DFT results

Within mBEEF, a (110) slab of Ge1 S4 Sc5 (approximately 12 Å thick, {210} in cubic notation) is found to have a DOS within ~0.2 eV of EF of 0.476 states/eV per atom.

Ir2 Ti1 (space group Cmmm) was studied in SCAN+rVV10, where its DOS within ~0.2 eV of EF equals 0.550 states/eV per atom.

Within HSE03, Ba1 Co1 Si1 (space group P4/nmm) is found to have a DOS within ~0.2 eV of EF of 0.459 states/eV per atom, a spin polarization ratio near the Fermi energy of -35.56 % and a maximum site-projected spin moment of 0.036 μ_B.

Ta1 Zn8(110) surface (space group I4/mmm) (11.6 Å thick film) was studied in DFT (r2SCAN), where its DOS within ~0.2 eV of EF equals 0.340 states/eV per atom.

Ag1 Ba1 Ga1 Mg1 (space group R3m) was studied in DFT (LDA), where its DOS within ~0.2 eV of EF equals 0.583 states/eV per atom and its Fermi velocity averaged over the Fermi surface equals 3.770 10⁵ m/s.

Within DFT (r2SCAN), a (100) film of Ba6CaMg (about 10 Å thick ({110} on the underlying tetragonal axes), with Li for the outermost Ca) is found to have a DOS within ~0.2 eV of EF of 1.478 states/eV per atom.

Al3 Nb1 Ti2(100) surface (space group Cmmm) (9.9 Å thick film) was studied in DFT (r2SCAN), where its DOS within ~0.2 eV of EF equals 0.714 states/eV per atom.

The (110) surface of Sc3BC3 (space group P4/mmm) (7.0 Å film) was studied in DFT (PBEsol), where its DOS within ~0.2 eV of EF equals 0.224 states/eV per atom.

Au1 Ca1 Pt1 Sr1(110) surface (space group F4̄3m) (10.2 Å thick film) was studied in r2SCAN+rVV10 (remark: doubtful), where its DOS within ~0.2 eV of EF equals 0.461 states/eV per atom.

Cu1 Ni1 Zr2(001) surface (space group P2₁/m) (11.9 Å thick film) was studied in r2SCAN+rVV10+SOC, where its DOS within ~0.2 eV of EF equals 0.891 states/eV per atom.

Ag4 Au1 (space group I4/m) was studied in rMGGAC, where its DOS within ~0.2 eV of EF equals 0.254 states/eV per atom.

Within DFT (r2SCAN), Ti3V2C5 (space group C2/m) is found to have a DOS within ~0.2 eV of EF of 0.326 states/eV per atom.